Computed values

Q: What does GGA-PBEsol give for N on O's site in a stack of amorphous Al2O3 between Mo(110) electrodes (1.1 Å from the electrode's outer plane at interface 1, at a site bonded to 1 Al + 3 Mo, 8.9×10¹³ per cm²) (remark: one site in one model)?
A: The electron transfer to the electrode from the defect (QTAIM/Bader), number of electrons is -0.21 and the QTAIM atomic charge of N is -1.53 e.

Q: What does one-shot HSE06 on r2SCAN+rVV10 orbitals and geometries give for a slab model of the monoclinic HfO2 (011) surface (P21/c, free-standing, 8 cation layers) (each surface carrying 1 added HF per 37 Å²) (remark: not checked against measurements)?
A: The γ_surf (mean of both faces, relative to the crystal and free HF at 0 K) is 0.4 J m⁻², the energy above the monoclinic bulk (space group P21/c), with HF referenced to the free molecule at 0 K is 110.9 meV per cation and the E_ads per HF on the clean slab (negative if exothermic) is -2.869 eV.

Task: estimate the r2SCAN on r2SCAN+rVV10 geometries result for the reaction Si-O + HF → Si-F + H-O of one molecule with one Si-O bond in glassy SiO2 (lowest value found among bonds of this type) (remark: barely checked against measurements; a learned potential made the glass; probably about 0.2 eV too low, to judge by coupled cluster on molecules).
Answer: transition-state energy relative to the gas-phase molecule and pristine glass 0.57 eV

Task: estimate the ωB97M-V//ωB97X-D3(BJ) result for gaseous TaOF3 (name: trifluorooxotantalum).
Answer: Ta 5d weight in the excess-electron MO of the relaxed anion 49 %, Ta 6s weight in the excess-electron MO of the relaxed anion 30 %, F 2p weight in the excess-electron MO of the relaxed anion 7 %, O 2p weight in the excess-electron MO of the relaxed anion 5 %, portion of the geometry-optimised anion's extra-electron orbital falling outside the shells occupied in the free atoms 7 % and √⟨r²⟩ of the excess-electron orbital at the anion's equilibrium structure 1.7 Å

Q: What does r²SCAN give for chlorine at the coincidence-lattice interface of molybdenum (110) with the (0001) face of β-phase Si3N4 (Γ = 1/1.05 atoms/nm², 15:2 interface supercell, twisted by 19.5°, Si3N4 lattice strained 3.6% and 1.5%) (remark: not checked against measurements; an idealized interface, with no sites tried inside the Si3N4)?
A: The solute binding energy at the most stable site relative to a substitutional site in bulk Mo, negative if bound is -3.52 eV.

Q: What does r2SCAN-D4//ωB97X-D3(BJ) give for the gas-phase dissociative ionization e⁻ + RuEt(CO) → Ru(CO) + C2H5⁺ + 2 e⁻ (remark: not checked against measurements)?
A: The E_th (thermochemical, 0 K) is 10.66 eV.

Task: estimate the RPBE//rev-vdW-DF2 result for breakdown of Ti(HBr)(NH2)Br already adsorbed on N/Ti-terminated TiN(100) into Ti(NH2)Br* and HBr* (remark: freeing the products takes more than this barrier; a reactant or product has no intact minimum).
Answer: reaction barrier measured from the adsorbed reactant 0.06 eV

Q: What does GGA-PBEsol give for Sb substituting for Si at the coherent interface of C54 TiSi2(001) with O-terminated α-quartz SiO2(0001) (one solute atom per 0.59 nm², matched at 1:1 surface cells, rotated by 0.1°, SiO2 strained by -2.9% and -3.4%, with a the shortest axis and c the longest) (remark: not checked against measurements; an idealized interface, with no sites tried inside the SiO2)?
A: The E_seg,min (from a substitutional site in bulk TiSi2, negative if bound) is -1.06 eV.

Task: estimate the r2SCAN+rVV10 result for Al-doped layered hexagonal Ga0.75Sc0.25N (50% of cation sites, layers held flat) (relaxed lattice parameters and positions (zero stress), one Al24Sc12Ga12N48 SQS, no configurational averaging).
Answer: effective CN of N 4.4 and average bond distance of N to its bonded neighbors 2.005 Å

Q: What does PBEsol (partly with r2SCAN force constants) + T-matrix and Boltzmann transport give for phosphorus-site hydrogen (H_P) in zinc-blende aluminum monophosphide (space group F-43m) (uncharged, H shifted off its lattice site, akin to an interstitial next to a vacancy, 1E20 defects per cm³) (remark: the same calculation in r2SCAN missed its lab check)?
A: The mode-averaged phonon-defect scattering rate at ν = 1 THz is 1.0 ns⁻¹, the mode-averaged phonon-defect scattering rate at ν = 1.5 THz is 9.3 ns⁻¹, the mode-averaged phonon-defect scattering rate at ν = 2 THz is 100 ns⁻¹, the mode-averaged phonon-defect scattering rate at ν = 3 THz is 86 ns⁻¹, the mode-averaged phonon-defect scattering rate at ν = 4 THz is 89 ns⁻¹ and the mode-averaged phonon-defect scattering rate at ν = 6 THz is 110 ns⁻¹.

Task: estimate the HSE06 on r2SCAN geometries result for an O atom (bonded to 1 Ga and 3 Zn; 3.22 Å from the defect) at an O vacancy holding one H (charge -1; as H on metal; the missing O was bonded to 2 In and 1 Ga; nearest metals Zn at 1.5 Å, In at 1.9 Å, Zn at 2.1 Å, Zn at 2.6 Å and Ga at 3.0 Å) in melt-quenched amorphous InGaZnO4 (quench rate 270 K/ps) (remark: such values missed their lab check; a learned potential made the glass; metals trap two of the electrons, and in HSE06 such forms are almost never as stable as charge +1; includes a lasting rearrangement of the glass).
Answer: ¹⁷O quadrupolar coupling constant C_Q -2.45 MHz

Q: What does LAK on r2SCAN geometries give for a Ga atom (bonded to 5 O; 3.38 Å from the defect) at interstitial H (charge -1; as a hydroxyl; nearest metals Ga at 2.4 Å, In at 2.6 Å, In at 2.7 Å, In at 3.2 Å and In at 3.2 Å) in a-In–Ga–Zn–O with cation ratio In:Ga:Zn = 2:2:1 (remark: such values missed their lab check; a learned potential made the glass; metals trap two of the electrons, and in HSE06 such forms are almost never as stable as charge +1; includes a lasting rearrangement of the glass)?
A: The quadrupole interaction constant C_Q of the ⁷¹Ga nucleus is -11.8 MHz.

Q: What does HSE give for a Si atom (bonded to 3 O at 1.63 to 1.64 Å and 1 Si at 2.30 Å; 1.4 Å from the defect's centre; 3.8 Å into the amorphous SiO2 from the interface) at an O vacancy (charge 0; 3.5 Å into the amorphous SiO2 from the interface) in a stack of m-HfO2(001)/a-SiO2 heterostructure (remark: one small model of the interface)?
A: The ground-state intrinsic atomic orbital (IAO) charge on the silicon atom is 1.35 e.

Task: estimate the r2SCAN+rVV10 + spin-orbit coupling result for an intralayer Se interstitial in free-standing monolayer GaSe (remark: such values missed their lab check).
Answer: (2+/1+) CTL above the VBM -0.69 eV, (2+/1+) CTL below the CBM 3.26 eV, Fermi-level position of the +2/+1 charge-state transition, with the vacuum level as zero -6.75 eV, (1+/0) CTL above the VBM -0.24 eV, donor ionization energy (1+/0) 2.81 eV and Fermi-level position of the +1/0 charge-state transition, with the vacuum level as zero -6.30 eV

Q: What does r²SCAN give for the Sb_Si substitutional defect at the coincidence interface formed by the Si-terminated (111) surfaces of CoSi2 and zinc-blende SiC (solute on an Si site, 1.0 Å from the interface, 1.10 nm²/solute, 9:13 matched surface cells, rotated 13.9°, SiC strained by 1.5%/1.5%) (remark: not checked against measurements; an idealized interface, with no sites tried inside the SiC)?
A: The bulk-to-segregation-site energy difference for the solute, substitutional in bulk CoSi2 as reference (negative = exothermic segregation) is -0.27 eV.

Q: What does r2SCAN+rVV10 give for HfO2:Sc (6.25 cat%) in the monoclinic P21/c phase with compensating V_O on 1.56% of sites (Hf30Sc2O63 SQS supercell, one configuration, matched to the polar phase's (111) plane at 0% biaxial strain, own lowest-energy orientation) (remark: the monoclinic phase is strongly distorted)?
A: The effective CN of Sc is 5.5, the average bond distance of Sc to its bonded neighbors is 2.102 Å, the effective CN of Hf is 6.2, the average bond distance of Hf to its bonded neighbors is 2.113 Å, the effective CN of O is 3.2 and the average bond distance of O to its bonded neighbors is 2.116 Å.

Task: estimate the B2GP-PLYP-D3(BJ)//ωB97X-D3(BJ) result for the gas-phase dissociative ionization e⁻ + MgH(NEtMe) → MgH⁺ + NEtMe + 2 e⁻ (remark: not checked against measurements).
Answer: E_th (thermochemical, 0 K) 9.95 eV

Task: estimate the ωB97M-V/C-PCM//B3LYP-D4 result for the transformation of HCl plus SiH2(GeH3)2 into SiH2Cl(GeH3) plus GeH4 under aqueous conditions (non-ionized species at 1 mol·L⁻¹ in pure water, solvent not modeled explicitly) (remark: checked against only a few measurements).
Answer: reaction Gibbs energy Δ_rG at 25 °C -66.9 kJ/mol

Q: What does r2SCAN+rVV10//rev-vdW-DF2 give for SiH3OC(CH3)(CHC(CH3)(O))* → SiH2OC(CH3)(CHC(CH3)(O))* + H* on the Si-terminated PtSi(011) surface (b < a < c) (remark: the same calculation in rev-vdW-DF2 missed its lab check)?
A: The apparent activation energy relative to the gas-phase reactant is -2.63 eV.

Task: estimate the LAK on r2SCAN geometries result for a Ga atom (bonded to 4 O at 1.86 to 1.94 Å) in a-In–Ga–Zn–O with cation ratio In:Ga:Zn = 1:1:2 (no defects, quench #3) (remark: such values missed their lab check; a learned potential made the glass).
Answer: quadrupole interaction constant C_Q of the ⁷¹Ga nucleus -15.6 MHz

Task: estimate the PBEsol on r2SCAN geometries result for scandium-site lithium (Li_Sc) in scandium trialuminide (space group Pm-3m) (remark: not checked against measurements).
Answer: Li impurity formation energy, referenced to bulk Li and bulk Sc 1.66 eV

Q: What does ωB97M-V//ωB97X-D3(BJ) give for gaseous C6F12O (name: perfluoro(2-methyl-3-pentanone))?
A: The vertical IE is 11.60 eV, the AIE is 11.05 eV and the adiabatic electron affinity is 1.69 eV.

Task: estimate the ωB97M-V//ωB97X-D3(BJ) result for the gas-phase dissociative ionization e⁻ + ZnCl2(NCMe) → ZnCl2 + MeCN⁺ + 2 e⁻ (NCMe: acetonitrile) (remark: not checked against measurements).
Answer: E_th (thermochemical, 0 K) 12.47 eV

Q: What does scalar-relativistic r2SCAN give for a single gas-phase pair of neutral Kr and Pb atoms (interaction energy as a fraction of the bare internuclear repulsion, lowest state identified) (remark: not checked against measurements; lacks spin-orbit coupling, which matters here)?
A: The screening function of the repulsive pair potential at 3 Å is -1.86e-06 and the screening function of the repulsive pair potential at 3.25 Å is -6.55e-06.